Computed values

I6KLaTl2 [R3]
functional: MS1
cell volume per atom: 51 A^3/atom